DFT results

compound & case & theory & remark & result \\
\hline
bare zinc-blende ZnS(110) & C atom (bonded to O and 2 C; one of 2 alike) of intact adsorbed acetylacetone (enol), 0.82 nm⁻² coverage & r2SCAN+rVV10 & - & C-O bond distance 1.27 Å; d_min(C–C) 1.42 Å; max. C-C bond distance 1.49 Å; height z (z = 0 at the top heavy atom of the adsorbate-free surface) 2.5 Å \\
pristine rhodium (111) substrate & C atom (bonded to O and Co, and to Rh of the surface; one of 3 alike) of intact adsorbed Co(CO)3(NO), 1.01 nm⁻² coverage & r2SCAN+rVV10 & at best metastable, as a reacted form is lower & C-O bond distance 1.17 Å; C-Co bond distance 2.03 Å; d(C–Rh_surf) 1.89 Å; height z (z = 0 at the top heavy atom of the adsorbate-free surface) 2.0 Å \\
bixbyite indium oxide & carbon–titanium complex (CO–TiIn), C1 geometry, q = +2 & RPBE at r2SCAN's lattice & - & C–O bond length at the defect 1.388 Å \\